First-principles data

According to r2SCAN+rVV10, BaCoPZn (P4/nmm) has a density of states at the Fermi energy of 0.48 per eV per atom.
At the r2SCAN level, AgCuMg₂ (Fm3̄m) shows a density of states at the Fermi energy of 0.27 per eV per atom.
At the r2SCAN level, Ca₂Ir₃Nb (P6₃/mmc) shows a density of states at the Fermi energy of 0.54 per eV per atom.
At the r2SCAN level, CeMg₂Ni₉ (R3̄m) shows a density of states at the Fermi energy of 0.74 per eV per atom.
According to r2SCAN, Ni₆PY₁₂ (Im3̄) has a density of states at the Fermi energy of 1.00 per eV per atom.
At the r2SCAN+rVV10 level, CaLa₃Se₈Y₃ (R3̄m) shows a density of states at the Fermi energy of 0.27 per eV per atom.
At the r2SCAN+rVV10 level, Bi₄Sr₃ (Cmcm) shows a density of states at the Fermi energy of 0.27 per eV per atom.
At the r2SCAN level, Ge₄Sr₃Zn₂ (C2/m) shows a density of states at the Fermi energy of 0.19 per eV per atom.
According to r2SCAN, Ga₂IrPtSr (P4/nmm) has a density of states at the Fermi energy of 0.39 per eV per atom.
According to r2SCAN, Fe₂Sn₂Sr (Pmmn) has a density of states at the Fermi energy of 0.57 per eV per atom.
According to r2SCAN, MoRu₃V₂ (P4/mmm) has a density of states at the Fermi energy of 0.86 per eV per atom.
According to r2SCAN+rVV10, LaY2Se4 (Cmcm) has a density of states at the Fermi energy of 0.29 per eV per atom.
At the r2SCAN level, CuHfMg₁₄ (Amm2) shows a density of states at the Fermi energy of 0.39 per eV per atom.
At the r2SCAN level, YNiRhSn (F-43m) shows a density of states at the Fermi energy of 0.51 per eV per atom.
At the r2SCAN+U level, MnO₄Rh (P2₁/c) shows a density of states at the Fermi energy of 0.11 per eV per atom.
According to r2SCAN, Ca4ScAg5 (P4/mmm) has a density of states at the Fermi energy of 0.79 per eV per atom.